DFT results

According to SCAN, Co₂Ni₃Cu₃ in P4mm, no. 99 (remark: doubtful: it includes the strain energy of another functional's geometry) has a ΔHf of 0.02 eV atom⁻¹.